Calculations on the Si-H pair (Si on Ru's site and interstitial H) in Ru (space group P6_3/mmc) (96-site supercell, 2.14 Å apart, sharing 4 host neighbours, H beside 5 Ru) with r²SCAN yield a change in the relaxation volume on pairing of 0.1 Å³, a largest displacement of a host atom of 0.06 Å, a Bader charge of Si of 0.42 e, a shortest Si-Ru distance of 2.54 Å, a displacement of Si off the lattice site of 0.15 Å and a Bader charge of H of -0.22 e.